Simulation summary

Compound  Symmetry  System  Functional  Remark  Result
zircon-type ZrSiO4  -  F–vacancy defect pair (FO–VZr), charge -1, atom: F with 1 Si at 1.62 Å and 1 Zr at 2.45 Å, part of the defect  DFT (r2SCAN)  -  QTAIM atomic charge of F in the ground state -0.84 e
NH2 adsorbed on Ge(100)-(2×1) with one SH and one H per dimer, all SH on the same side of the row  -  coverage 0.78 per nm², intact  HSE06-D3//r2SCAN+rVV10  not checked against measurements; at best metastable, as a reacted form is lower in r2SCAN+rVV10; a bond of the surface opens  electronic adsorption energy ΔE_ads, exothermic negative -1.58 eV
β-Si3N4(0001) with respective NH2 and NH surface densities of 6.0 and 6.0 nm⁻²  -  reaction N-GaMe2* + NH3 + NH3 → N-GaMe(NH2)* + CH4 + NH3 (co-reactant's ligand exchange; following N-H* + GaMe3 → N-GaMe2* + CH4; the grafted Ga is bonded to one N and one NH2 of the surface), 1.50 nm² cell  r2SCAN+rVV10  other bonds change too  energy of the slab's highest occupied state with respect to vacuum after reaction and desorption of any gaseous byproduct -4.31 eV; position of the reacted slab's lowest empty electronic state relative to E_vac after release of any product gas -0.73 eV; change in outward dipole moment per cell from the pre-reaction to the post-reaction surface (any gaseous product removed) 0.26 e Å
GaF3(01-12) (5-fold-coordinated site)  -  ligand transfer F* + SiHCl(CH3)2 → H* + SiFCl(CH3)2, which hands H to a top Ga atom (originally bonded to 5 F), 2.01 nm² cell  r2SCAN+rVV10  -  ZPE correction to the activation energy from the adsorbed state -0.01 eV; ΔZPE‡ (separated reactants → TS) 0.03 eV; ZPE contribution to the adsorption energy of the unreacted adsorbed state 0.03 eV; change in zero-point energy from the separated reactants to the separated products -0.02 eV
a-Ga-Zn-O (cation ratio Ga:Zn = 2:1)  -  Ga atom (bonded to 4 O at 1.78 to 1.90 Å) (the lower in coupling of 2 such), defect-free, quenched sample 7  DFT (r2SCAN)  such values missed their lab check; a learned potential made the glass  quadrupole interaction constant C_Q of the ⁷¹Ga nucleus -18.7 MHz; ηQ 0.73
1st TS of Ge-Si scission in SiGe wet etching (etchant HF, water solvent, cluster model Ge(SiH3)(OH)2-SiH3)  -  4 further explicit waters, etchant at 1 mol/L, direct path with no adduct; at this point: Ge-F forms and Ge-Si breaks  B3LYP-D4/C-PCM  -  length of the Ge–Si bond to the leaving group 3.669 angstrom; imaginary-mode frequency νi (magnitude) 48 cm^-1; forming Ge–F bond distance 1.809 angstrom; forming bond–leaving group bond angle 161 °
a-Ga-Zn-O (cation ratio Ga:Zn = 1:5)  -  O atom (bonded to 1 Ga and 2 Zn; 3.36 Å from the defect) at an O vacancy (charge 0; the missing O was bonded to 4 Zn; nearest metals Zn at 1.5 Å, Zn at 1.8 Å, Zn at 1.9 Å, Zn at 2.5 Å and Zn at 3.3 Å)  DFT (r2SCAN)  not checked against measurements; a learned potential made the glass; with the core hole its sign may differ  O 1s BE shift (initial state only) vs. mean O BE of the defect-free film 0.16 eV; initial-state O 1s core-level shift (CLS) from the same atom's binding energy in the pristine structure 0.04 eV
a-In-Ga-O (cation ratio In:Ga = 1:2)  -  O atom (of a hydroxyl; neighbours Ga at 1.87 Å (which has 5 O), In at 2.18 Å (6 O); H at 0.984 Å; 0.98 Å from the defect) at interstitial H (charge +1; as a hydroxyl; nearest metals Ga at 2.5 Å, Ga at 2.6 Å, In at 2.7 Å, Ga at 2.7 Å and In at 2.9 Å), 1 eV broadening, energy scale calibrated to ZnO's measured peak  r2SCAN with a full core hole  such values missed their lab check; a learned potential made the glass; includes a lasting rearrangement of the glass  photon energy at which the O K-edge absorption cross section first reaches 0.25 Mb 533.51 eV; O K-edge absorption centroid position in the 528–548 eV window 539.94 eV; 1st peak energy in O K-XANES (of 4 peaks) 534.6 eV; energy of the 2nd of 4 peaks in the O K-edge XANES 536.6 eV; O K-edge XANES peak position (peak 3 of 4) 539.6 eV; O K-edge XANES peak energy (peak 4 of 4) 543.7 eV
ordered Hf0.5Zr0.5O2  P21, No. 4  Au interstitial (Au_{i}), an ordered alloy  DD-RSH-CAM  this charge state isn't settled  closest gold–oxygen distance, charge state -2 2.47 angstrom; closest gold–zirconium distance, charge state -3 2.43 angstrom
O vacancy close to the SiO2/Si0.25Ge0.75(001) interface, with unstrained Si0.25Ge0.75  -  5.6 Å into the amorphous SiO2 from interface 2, at a site bonded to 2 Si, Fermi level at the VBM of Si0.25Ge0.75, against O2 molecules  DFT (r2SCAN)  one site in one model; not checked against measurements  ΔHf (q = 0) 5.71 eV
the gas-phase dissociative electron attachment e⁻ + Mg(OH)(hfac) → Mg(hfac)⁻ + OH  -  hfac: hexafluoroacetylacetonato  B2GP-PLYP-D3(BJ)//ωB97X-D3(BJ)  not checked against measurements; a ground state's spin is unsure  minimum energy thermochemically required for the reaction at 0 K 3.09 eV
rutile tin(IV) oxide  P42/mnm, No. 136  Hg substituting for Sn (HgSn), net spin 1 μB at charge -1 and 0 μB at charge -2  DD-r2SCAN  such values missed their lab check  free-to-bound emission linewidth at 0 K (hole capture in charge state -2) 0.45 eV
N vacancy with added OH near the interface of Si3N4 on the polar faces of GaN  -  1.4 Å into the GaN from interface 1, the Ga face, (0001), of GaN against Si3N4  DFT (r2SCAN)  one site in one model; the passivant doesn't stay bonded at the defect; this method missed its lab check  N-H bond length, charge state +2 1.015 angstrom; harmonic wavenumber of the N-H stretching vibration for charge state +2 3491 cm^-1; anharmonic N–H stretch-mode frequency at charge state +2 3338 cm^-1; harmonic N–deuterium stretch wavenumber, q = +2 2551 cm^-1; anharmonic fundamental N–²H stretch wavenumber, charge state +2 2468 cm^-1
a free-standing (112) film of 8 cation layers cut from tetragonal (P42/nmc) HfO2  -  indexed on a 3.6 × 3.6 × 5.2 Å cell, with 3 × (O replaced by 2 F) on each face per 36 Å² cell  r2SCAN+rVV10  the same calculation in HSE06 missed its lab check; it may have no barrier to the lower form; only metastable; the k-mesh can miss a band edge  ionisation potential from the bulk valence band maximum at the higher-vacuum-level face 10.11 eV; ionisation energy I from bulk Ev at the face with lower E_vac 10.05 eV
a-In-Ga-O (cation ratio In:Ga = 2:1)  -  In atom (bonded to 5 O; 3.68 Å from the defect) at an O vacancy (charge +2; the missing O was bonded to 4 In; nearest metals In at 2.2 Å, In at 2.3 Å, In at 2.3 Å, In at 2.5 Å and In at 3.6 Å)  DFT (r2SCAN)  such values missed their lab check, which had only other elements; a learned potential made the glass; the sign means little, as η is near 1  indium-115 quadrupolar coupling C_Q -237 MHz; ηQ 0.94
single Pt-for-Ti substitution 3.8 Å under the mixed Si–Ti termination of Ti5Si3(0001)  -  -  r2SCAN+rVV10 on rescaled rev-vdW-DF2 geometries  the same calculation in rev-vdW-DF2 missed its lab check on pure metals; the slab may have a lower magnetic state  substitution energy E_sub (Pt on the Ti site, elemental solid reference states) 0.13 eV
zinc-blende aluminium arsenide  F-43m, No. 216  Si–H defect pair (Si_{Al}–H_{i}), charge 0, C3v symmetry, atom: the defect's H, with 1 Si as neighbours  DFT (r2SCAN)  -  Einstein wavenumber ν̃_E in the stiffest direction with the remaining atoms held fixed 1771 cm^-1; Einstein wavenumber along the intermediate principal axis (all other atoms fixed) 877 cm^-1; lowest principal Einstein frequency of the atom with the rest of the lattice held fixed 876 cm^-1
hexagonal boron nitride  -  B–vacancy defect pair (BN–VN), at the measured lattice, charge 0, spin 1/2, about Cs symmetry, nucleus: B with 2 N at 1.44 to 1.47 Å and 1 B at 1.63 Å, 1.63 Å from the atom with the most spin  DD-PBE0 on HSE06 geometries  -  isotropic hyperfine parameter a for ¹¹B -12.5 MHz; ¹¹B anisotropic hyperfine constant b (A∥ = a + 2b) 3.14 MHz; CQ(¹¹B) 4.41 MHz; spin density integrated over the atom's Voronoi cell 0.059 electrons
aqueous cleavage of the Si-N bond of Si(SiH3)2(NH2)-NHSiH3 (a cluster model of silicon-rich nitride) by water (helped by H3PO4)  -  3 further explicit waters, etchant at 1 mol/L, associative path  PBE0-D3(BJ)/SMD//B3LYP-D4  this method missed its lab check; probably overstates the barrier, as another protonated group would leave first; ωB97M-V's Si-N barriers are far below those from measured etch rates  activation free energy at 25 °C (largest rise from the reactants or any earlier minimum) 42.5 kJ mol⁻¹; log10 of the Eyring rate constant per bond (s⁻¹) at 25 °C and 1 M etchant 5.4
α-cristobalite SiO2(101) with 4.9 single silanols per nm²  -  reaction O-Ta(NMe2)4* → O-Ta(NMe2)2(NMeCH2)* + HNMe2 (hydrogen transfer between ligands; following O-H* + Ta(NMe2)5 → O-Ta(NMe2)4* + HNMe2; the grafted Ta is bonded to one O of the surface), 1.63 nm² cell  transition-state theory on HSE06-D3(BJ)//r2SCAN+rVV10 with a ωB97M-V cluster correction  not checked against measurements; a lower path may exist  lg(k/s⁻¹) for passage through the transition state at 100 °C -7.6; lg(k/s⁻¹) for passage through the transition state at 200 °C -3.2; lg(k/s⁻¹) for passage through the transition state at 300 °C -0.4; lg(k/s⁻¹) for passage through the transition state at 400 °C 1.6
elemental ruthenium  P63/mmc, No. 194  Al-P complex formed by replacing two Ru atoms with one Al and one P, 96-site supercell  RPBE on rescaled r2SCAN geometries  not checked against measurements; the interaction reaches far, so further shells and periodic images may matter; only an order of magnitude, with no vibrational entropy  base-10 logarithm of the mass-action constant for pair formation at 100 °C (dilute solution, concentrations per host atom) 2.8; base-10 logarithm of the mass-action constant for pair formation at 400 °C (dilute solution, concentrations per host atom) 2.1
IrAl  Pm-3m  W on Ir's site  DFT (r2SCAN)  -  net Bader charge of tungsten -2.25 e; W site moment, m(W) 0 Bohr magnetons; Ω_rel 2.1 Å3; shortest tungsten-aluminum distance 2.57 angstrom; shortest tungsten-iridium distance 3.05 angstrom
borophosphosilicate glass (BPSG) with 3 B and 2 P atoms per 14 Si atoms (Si28B6P4O75 cell)  -  reaction Si-O + CH3OH → Si-OCH3 + H-O of one molecule with one Si-O bond, lowest found in a search over such bonds  rev-vdW-DF2 on r2SCAN+rVV10 geometries  barely checked against measurements; the glass is a bond-switching model; probably about 0.2 eV too low, to judge by coupled cluster on molecules; includes a lasting rearrangement of the glass; a higher saddle may lie on the way  relative TS energy ΔETS (w.r.t. the gas-phase reactant and guest-free glass) 0.06 eV
Ta(CH3OH)(CH3O)3(NH)* dissociation into Ta(CH3O)3(NH)* + CH3OH* on the nitrogen-terminated (10-11) surface of ε-TaN  -  -  optB88-vdW//rev-vdW-DF2  this method puts whole depositions too far uphill  ΔE of reaction with adsorbates at infinite separation -0.95 eV